Computed values

r2SCAN predicts that the Mn–F complex (Mn_Ga–F_i) in gallium nitride (minimum-energy configuration at every charge state) (remark: not checked against measurements) has an algebraically smallest eigenvalue of Pij, the elastic dipole tensor, in the +1 charge state with EF at the valence-band edge (positive if the crystal expands) of 4.8 eV, an intermediate principal value of the elastic dipole tensor (positive = expansive) for charge state +1, Fermi level at the VBM of 8.1 eV and a highest elastic dipole principal value for the defect with charge +1, Fermi level at the top of the valence band (expansion positive) of 9.9 eV.
RPBE predicts that a Re adatom on Cu(110) (remark: the same calculation in r2SCAN+rVV10 missed its lab check on barriers; the adatom is metastable, as it's lower once it enters or rearranges the surface; functionals disagree on its spin) has an adatom migration barrier for hopping in the second most favourable direction of 1.497 eV and an exchange-mechanism migration barrier of the adatom at the surface of 0.076 eV.
RPBE//rev-vdW-DF2 gives the surface reaction CHCHCHCHC(ads) + O(ads) → CCHCHCHC(ads) + OH(ads) on Pt(111) (remark: not checked against measurements) a ΔE_rxn (species adsorbed separately) of -0.48 eV.
collision-limit rate theory on ωB97M-V//ωB97X-D3(BJ) gives gas-phase ligand exchange between TaH3Cl2 and BH3 to form TaH4Cl and BH2Cl (remark: not checked against measurements; no saddle was found, and the real rate may be far lower; the pair may be trapped as a complex) a decadic logarithm of an upper limit on the probability that a collision results in reaction at 100 °C in the high-pressure limit of -13.7, a decadic logarithm of an upper limit on the probability that a collision results in reaction at 200 °C in the high-pressure limit of -10.6, a decadic logarithm of an upper limit on the probability that a collision results in reaction at 300 °C in the high-pressure limit of -8.6 and a decadic logarithm of an upper limit on the probability that a collision results in reaction at 400 °C in the high-pressure limit of -7.2.
PW6B95-D3(BJ)//ωB97X-D3(BJ) gives the gas-phase protolysis Ni(CH2CHCH2)Cp + CH3C(O)OH → Ni(CH3C(O)O)Cp + CH3CHCH2 (remark: the same calculation in ωB97M-V missed its lab check on transition metals' reaction enthalpies) a molar reaction enthalpy ΔrH at T = 298 K of -55.0 kJ mol⁻¹.
HSE06 predicts that Cd on the Ge site (Cd_Ge) in cristobalite-like germanium diselenide in I-42d, #122 (atoms exchanged with reservoirs of the pure elements) (remark: not checked against measurements) has a midgap formation energy of 0.87 eV, a favored charge state for the Fermi level at the gap center of -2 e, a formation energy (charge 0, Fermi level at VBM) of 1.06 eV and a formation energy (charge -2, Fermi level at VBM) of 3.32 eV.
r2SCAN predicts that an In atom (bonded to 5 O; to 6 O without the defect; 2.29 Å from the defect) at an O vacancy (charge +2; the missing O was bonded to 3 In; nearest metals In at 2.3 Å, In at 2.4 Å, In at 2.4 Å, In at 3.2 Å and In at 3.5 Å) in amorphous In-Zn oxide (In:Zn = 5:1) (remark: such values missed their lab check, which had only other elements; a learned potential made the glass) has a quadrupole coupling constant C_Q of ¹¹⁵In of 306 MHz and an asymmetry ηQ of the quadrupole coupling tensor of 0.42.
r²SCAN+rVV10 predicts that HNMe2 adsorbed on fluorinated monoclinic ZrO2(001), with 7.5 bridging F per nm² (coverage 0.93 per nm², intact) has a minimum N-Zr distance between adsorbate N and surface Zr of 2.39 Å, a length of the shortest N-H···O H-bond, measured from the adsorbate H atom to the acceptor of 2.17 Å, a largest change in carbon-nitrogen bond length on adsorption of 0.024 Å, a largest change in carbon-hydrogen bond length on adsorption of -0.015 Å and a largest change in nitrogen-hydrogen bond length on adsorption of 0.011 Å.
HSE06 gives the W–vacancy complex (W_Hf–V_Hf) in HZO in Pc, #7 (polar orthorhombic phase, Hf and Zr in alternate (001) planes, charge -1, spin 1/2, about C1 symmetry, nucleus: O with 2 Zr at 2.15 to 2.28 Å, 2 Hf at 2.17 to 2.25 Å and 1 O at 2.23 Å, 2.23 Å from the atom with the most spin) (remark: this charge is never the stable one) an integrated p spin density inside the atomic PAW sphere of 0.130 electrons.
r²SCAN+rVV10 predicts that the reaction O(surface) + H2S(g) → S(surface) + H2O(g) on anatase-phase TiO2(001) slab, originally clean, partially S-exchanged (3.1 O per nm² replaced) (simulation cell with a 1.28 nm² cross-section parallel to the surface) (remark: not checked against measurements; the starting surface has a lower form) has a mean energy of reaction for raising the coverage from 1.6 per nm² to this value of -0.36 eV.
RPBE on rescaled r²SCAN geometries gives interstitial C in TiAlN2 in I41/amd (most stable site, C taken from CH4 with release of H2) (remark: not checked against measurements) a solution energy E_sol excluding zero-point energy of 5.81 eV and a zero-point-corrected dissolution energy (zero-point term from r²SCAN) of 5.31 eV.
PBEsol at r²SCAN's lattice gives the N–Li complex (N_O–Li_i) in zinc oxide (charge 0, Cs symmetry, local vibrational mode: the 2nd highest of 6) (remark: its lab check passed, but had no case like this) a harmonic vibrational wavenumber of 609 cm-1.
r²SCAN-D4/SMD//B3LYP-D4 predicts that the aqueous cleavage of the In-O bond of In(OH)2(H2O)-OIn(OH)2(H2O) (a cluster model of In2O3) by HF2⁻ with NH4⁺ (3 further explicit waters, etchant at 1 mol/L, its parts already together, a path on which the metal first binds the new group) (remark: this method missed its lab check; the metal has fewer neighbors than in many solids, so may react far more easily than its film; the metal may hold too few waters; ωB97M-V's barriers on metals are below measured ones; forms with a further bridge, which can be much lower, were left out) has a largest free energy barrier at 25 °C measured from the reactants or any preceding on- or off-pathway minimum of 55.7 kJ mol⁻¹ and a log10 of the per-bond transition state theory rate in s⁻¹ at 25 °C with 1 M preformed etchant complex of 3.0.
PBEsol on rescaled r²SCAN geometries predicts that a free-standing (100) slab, 4.88 nm thick, of PtAl in P2_13, #198 (40 atomic layers, both surfaces Al/Pt-terminated and cleaved 0.92 Å above the next Al/Pt layer) (remark: this method missed its lab check on elements' work functions) has a Φ of 4.58 eV.
r²SCAN with half a core hole predicts that the mean spectrum of 48 random O atoms in a-InZnO (In:Zn = 1:5) (pristine, broadened by 1 eV, energies aligned to the experimental peak of ZnO) (remark: not checked against measurements; a learned potential made the glass) has a cross-section at the top of the only O K-edge NEXAFS peak of 0.96 Mb.
r²SCAN-D4/SMD//B3LYP-D4 predicts that the aqueous cleavage of the Si-C bond of SiH-CH2 at a corner of the cage Si4(CH2)6, whose other corners bear H (a cluster model of SiC) by water (3 further explicit waters, in pure water, an alternative to the lowest path found, direct path with no adduct) (remark: this method missed its lab check) has a ΔG‡(25 °C, largest rise from reactants or any earlier minimum) of 212.5 kJ mol⁻¹.
r2SCAN gives N on the O site (N_O) in zircon (ZrSiO4) (M_tot = 1 μ_B at q = 0, M_tot = 0 μ_B at q = -1) (remark: such energies were too low in their lab check) a vertical luminescence energy for conduction-band electron capture, initial defect charge 0 of 2.39 eV, a vertical optical transition energy for electron ionization at q = -1 of 4.66 eV, an Eem for hole capture at q = -1 (vertical, if radiative) of 0.58 eV and a vertical optical ionization energy, hole to the valence band, initial charge state 0 of 2.84 eV.
ωB97M-V/SMD//B3LYP-D4 predicts that the HF2⁻-mediated aqueous cleavage, with NH4⁺, of the Si-Si bond of Si(OH)-Si at a cage corner, in a ten-atom silicon cluster model capped with H mimicking a (111) face (associative route in 1 M pre-associated etchant with 3 extra explicit solvent waters) (remark: this method missed its lab check; no saddle was found, so a constrained structure stands in for it) has a ΔG(TS2) vs. separated reactants (Si-Si breaks, H transfer, 25 °C) of 66.9 kJ mol⁻¹.
RPBE//rev-vdW-DF2 predicts that an atom of iodine bound to the silicon-terminated (111) face of CoSi2 already covered with 3.6 CO units per square nanometer (1.12 nm² of surface per periodic cell) (remark: the same calculation in rev-vdW-DF2 missed its lab check on clean surfaces) has an adsorption energy E_ads (negative = bound) of -1.60 eV and an adsorption energy penalty vs. the clean surface (positive = weaker binding) of 0.36 eV.
ωB97M-V/C-PCM//B3LYP-D4 predicts that the Mo-O hydrolysis step in acidic wet etching of MoO3 (modeled by the MoO2(OH)-OMoO2OH cluster) with aqueous H3O⁺ (1 M etchant, +4 explicit H2O, hydrolytic cleavage) (remark: this method missed its lab check; includes the metal's uptake of water; the metal may hold too few waters; forms with a further bridge, which can be much lower, were left out) has a ΔGRC relative to isolated reactants (T = 25 °C) of -7.4 kJ mol⁻¹, a Gibbs energy of the activated complex for molybdenum–oxygen bond rupture minus that of the isolated reactants at 25 °C of 23.9 kJ mol⁻¹ and a G(product complex) − G(separated reactants) at 25 °C of 18.1 kJ mol⁻¹.
r²SCAN+rVV10 gives interstitial oxygen near the interface between amorphous HfO2 and monolayer WS2 (0.1 Å into the monolayer WS2 from interface 1, bonded to 1 S at charge 0, bonded to 1 H + 1 Hf at charge -2, Fermi level at the VBM of monolayer WS2, against O2 molecules) (remark: one site in one model; not checked against measurements) a defect formation energy E_f for q = 0 of -0.81 eV and a defect formation energy E_f for q = -1 of 0.77 eV.
r²SCAN on HSE06 geometries predicts that C on Si's site next to Hf on Si's site in α-quartz SiO2 in P3221 (charge +1, spin 1/2, about C1 symmetry, nucleus: O with 1 Si at 1.68 Å, with the most spin) has a ¹⁷O quadrupolar coupling constant CQ of -14.8 MHz and an atomic spin population (Voronoi partitioning) of 0.874 electrons.
r2SCAN gives Sr on the Ga site (Sr_Ga) in beta-gallium oxide (octahedrally coordinated Ga site, q = -1) a Sr off-site displacement Δr of 0.23 Å.
HSE06 ΔSCF gives an O atom (bonded to 2 Si at 1.65 to 1.67 Å with an angle of 138°; 2.4 Å from the defect's centre; 0.1 Å into the Si0.75Ge0.25 from the Si0.75Ge0.25/SiO2 interface at the channel's upper face) at a Si dangling bond (backed by one Ge, one O and one Si) with added Br (charge 0; 0.2 Å into the Si0.75Ge0.25 from the Si0.75Ge0.25/SiO2 interface at the channel's upper face) in a stack of HfO2/SiO2 on (001) Si0.75Ge0.25 coherently strained to silicon (remark: atoms' shifts narrowly missed their lab check; one small model of the interface; the alloy is an ordered stand-in; includes this model's interface dipole) an O 1s BE shift vs. the mean BE inside defect-free a-SiO2 on the channel's top surface of -0.85 eV.
r²SCAN+rVV10 gives Ni at the coincidence interface of Mo(110) with two sheets of graphene (one solute atom per 1.12 nm², matched at 16:22 surface cells, rotated by 6.2°, graphene strained by -0.1% and -2.6%) (remark: not checked against measurements; an idealized interface, with no sites tried inside the graphene) a free-surface segregation energy of a substitutional solute in molybdenum, segregated to the Mo fracture surface (negative if bound) of -0.85 eV.
ωB97M-V/SMD//B3LYP-D4 gives the intermediate in the aqueous cleavage of the Si-O bond of Si(OH)-O at a corner of the cube Si8O12, whose other corners bear H (a cluster model of SiO2) by HF with H3O⁺ (3 further explicit waters, etchant at 1 mol/L, its parts already together, associative path; at this point: adduct) a Wiberg bond index (WBI) for the Si-O bond to the departing group of 0.67, an IAO partial charge of the central Si of 1.92 e, a partial charge on the leaving oxygen from intrinsic atomic orbital analysis of -1.01 e and a Si–F Wiberg index for the newly created bond of 0.43.
rev-vdW-DF2 gives a lone magnesium adatom on otherwise adsorbate-free β-Mo2N(001) a d_min(adatom–Mo) at the lowest-energy adsorption site of 2.91 Å, a vertical distance above the outermost atom of the clean surface, at the minimum-energy site of 1.70 Å, an atoms-in-molecules (AIM) charge at the lowest-energy site of 0.86 e and an absolute value of the Hirshfeld-projected spin moment on the adatom, most stable site of 0.00 Bohr magnetons.
RPBE on rescaled r²SCAN geometries predicts that a free-standing 1.75 nm thick (100) film of CoSi in P213 (32 atomic layers, both faces Co/Si-terminated and cut 0.87 Å above the next Co/Si layer, with 5.2 O atoms/nm² adsorbed in an ordered layer on the top face, 300 K, current along the more conductive in-plane <100> axis) (remark: not checked against measurements; for the clean film: functionals differ widely on its moments) has a ballistic conductance normalised by that of the bare film for the same transport direction of 0.830.
PBEsol ΔSCF on r²SCAN geometries predicts that Mg on Si's site next to interstitial C in 4H-SiC in P63mc (4H polytype, charge -2, on the Si site with 4 C at 1.88 to 1.89 Å and the C site with 4 Si at 1.88 to 1.90 Å, atom: C with 1 C at 1.34 Å, 2 Si at 1.77 to 1.85 Å and 1 Mg at 2.17 Å, part of the defect) (remark: such values missed their lab check) has a C 1s XPS chemical shift vs. the mean of all carbon sites in the defect-free crystal of -1.24 eV.
DD-RSH-CAM predicts that Si on the O site (Si_O) in cubic scandium oxide in Ia-3, #206 has a shortest Si–O separation, defect charge +6 of 1.60 Å, a displacement of Si from the lattice site in charge state +6 of 2.69 Å, a shortest Si–O separation, defect charge +4 of 1.64 Å, a displacement of Si from the lattice site in charge state +4 of 2.14 Å, a shortest Si–O separation, defect charge +3 of 1.64 Å and a displacement of Si from the lattice site in charge state +3 of 2.22 Å.
r²SCAN+rVV10 gives a shorted capacitor of polar (Pca21) Hf0.5Zr0.5O2 (001) between Ta-ended TaN(111) electrodes (8 cation planes thick, ordered alloy, rock-salt TaN strained to fit the film, abrupt single-domain model, polarization counted from cubic fluorite, with 1/2 O removed for each outermost cation at its top interface, polarized away from the top interface, planes counted from the interface that the polarization points away from) (remark: not checked against measurements; an electrode reconstructed) a local density of states at the Fermi energy in cation plane 1 of 0.21 per eV per cation, a local density of states at the Fermi energy in cation plane 2 of 0.0096 per eV per cation, a local density of states at the Fermi energy in cation plane 3 of 0.00073 per eV per cation, a local density of states at the Fermi energy in cation plane 4 of 6e-05 per eV per cation, a local density of states at the Fermi energy in cation plane 5 of 5.5e-05 per eV per cation and a local density of states at the Fermi energy in cation plane 6 of 0.00073 per eV per cation.
rev-vdW-DF2 gives the reaction Ir(acac)(CO)2* → Ir(CH3C(O)CC(CH3)O)(CO)2* + H* on Ir(211) precovered with 6.6 CH3 per nm² (1.82 nm² cell, acac: acetylacetonate) a dTS(C-H), breaking bond of 1.38 Å, an abs(ν_imag) at the TS, rigid slab of 358 cm-1 and a total net Bader charge of the adsorbed species in the TS geometry of -0.45 e.